Formula & Symmetry & Functional & Remark & Result & measured \\
\hline
GaLa$_{3}$Br$_{3}$ & No. 221 & r2SCAN+rVV10 & - & reflectance (450 nm) 32 %; reflectance (550 nm) 34 %; reflectance (633 nm) 38 %; reflectance (650 nm) 39 % & - \\
tetragonal B4 Ru4 Tm1 & #142 & r2SCAN meta-GGA & 4f levels left out & theoretical band gap 0.00 eV & - \\
MnCsI$_{2}$Cl & No. 123 & r2SCAN+U+rVV10 & - & electrons per atom (filled shells, Cs 5p) 6.0; band centre from the valence band top (filled shells, Cs 5p) -7.07 eV; electrons per atom (filled shells, Mn 3d) 5.2; band centre from the valence band top (filled shells, Mn 3d) -3.58 eV; electrons per atom (filled shells, I 5p) 5.6; band centre from the valence band top (filled shells, I 5p) -1.21 eV & - \\
V3MoAl & P-1 & r2SCAN meta-GGA & - & nearest neighbours (V–Mo) 2.49 Å; nearest neighbours (V–V) 2.53 Å; nearest neighbours (V–Al) 2.60 Å & - \\
Ta$_{3}$GeB$_{2}$ & No. 194 & r2SCAN meta-GGA & - & formation energy -0.62 eV/atom & - \\
VMnCa$_{2}$O$_{7}$ & No. 8 & r2SCAN+U & - & hole mass (at 15° from the normal to the ab plane) 28 m_e; hole mass (along b) 49 m_e & - \\
CsLiGeP2 & C2/m & r2SCAN+rVV10 & - & quadrupole coupling size (Li) 0.085 MHz; highest NQR line (Li) 0.043 MHz; field gradient Vzz (Ge) -0.88 ×10²¹ V/m²; field gradient's asymmetry (Ge) 0.26; quadrupole coupling size (Ge) 4.19 MHz; highest NQR line (Ge) 0.694 MHz & - \\
silver hexafluoroantimonate & No. 148 & r2SCAN meta-GGA & - & energy above hull 0.0 meV/atom; cohesive energy 3.56 eV/atom; density 4.51 g/cm³; formation energy with spin-orbit coupling -2.214 eV/atom & AgSbF6 (KSbF6 type, cubic, Ia-3): density = 4.75 g/cm³ (pycnometry) \\
Nb$_{13}$CuO$_{33}$ & No. 12 & r2SCAN meta-GGA & - & density 4.47 g/cm³ & - \\
Sc3RhIr2 & P4/mmm & r2SCAN meta-GGA & - & nearest neighbours (Sc–Ir) 2.78 Å; nearest neighbours (Sc–Rh) 2.78 Å & - \\
VU$_{2}$K$_{3}$Te$_{6}$ & No. 12 & r2SCAN+rVV10 & - & electron mass (along b) 2.0 m_e; electron mass (at 3° from a) 7.6 m_e & - \\
HfAg$_{2}$RbCsSe$_{4}$ & No. 3 & r2SCAN+rVV10 & - & electron effective mass 0.37 m_e & - \\
Fe2VS4 & Cm & r2SCAN meta-GGA & - & shear modulus 42.1 GPa; Young's modulus 106 GPa; Poisson ratio 0.26; density 4.17 g/cm³; hydrostatic bulk modulus 73.9 GPa; universal anisotropy index 0.11 & - \\
Ga$_{5}$IrMg & No. 123 & r2SCAN meta-GGA & - & resistivity times mean free path along worst axis 19.5 ×10⁻¹⁶ Ω m² & - \\
VDy$_{2}$O$_{5}$ & No. 14 & r2SCAN+U & 4f levels left out & energy above hull 41 meV/atom; density 7.05 g/cm³; net moment without 4f moments 0.00 μB per formula unit & - \\
NO$_{2}$BrF$_{4}$ & No. 62 & HSE06 hybrid DFT & - & theoretical least direct gap 4.24 eV; theoretical band gap with spin-orbit coupling 4.21 eV & - \\